DFT results

Formula & Symmetry & System & Theory & Remark & Axial ⁹¹Zr hyperfine coupling b (A∥ = a + 2b) [MHz] \\
\hline
baddeleyite (O₂Zr) & - & Nb_Zr–V_O complex, charge -1, spin 1, on the O site with 4 Zr at a mean 2.21 Å, about C1 symmetry, nucleus: Zr with 6 O at 2.08 to 2.20 Å, 3.31 Å from the atom with the most spin & DFT-HSE06 & hardly checked against measurements for such a metal; the isotropic part lacks core polarization & 1.46 \\
ordered Hf₀.₅Zr₀.₅O₂ & Pc, monoclinic & Sr_Hf–Ta_Hf complex, polar orthorhombic phase, Hf and Zr in alternate (001) planes, charge 0, spin 1/2, about C1 symmetry, nucleus: Zr with 7 O at 2.03 to 2.29 Å, 4.01 Å from the atom with the most spin & PBEsol on HSE06 geometries & this charge is never the stable one; the isotropic part lacks core polarization & -5.86 \\